Computed values

gas-phase ligand exchange Cu(acac)2 + Si2H6 → CuH(acac) + CH3C(O)CHC(CH3)OSiH2SiH3, acac: acetylacetonate | ωB97X-D3(BJ) | newly formed Cu–H bond distance in product 1: 1.50 Å | first-product Mayer bond order for the newly created Cu–H bond: 0.94 | Hirshfeld charge of Cu in the first product: 0.52 e | length of the newly formed Si–O bond in the second product: 1.70 Å | MBO of the newly formed Si–O bond in product 2: 1.09 | Hirshfeld charge of the reaction-site Si atom in the second product: 0.28 e